According to r2SCAN+rVV10, In4Se (I4/m) has a mean Bader basin volume (In) of 25.1 Å³ and a mean Bader basin volume (Se) of 26.9 Å³.
At the r2SCAN meta-GGA level, orthorhombic In2 Pt1 Y1 (Cmcm) shows a resistivity times mean free path along worst axis of 33.3 ×10⁻¹⁶ Ω m².